TiHf₂NbO₈ (space group #8), uniaxially strained by +2.4% along [001]; SevenNet-l3i5 (machine-learned potential); atomic volume: 13.6 A^3/atom
CrIr₂Ni (space group #119); r²SCAN; atomic volume: 13.0 A^3/atom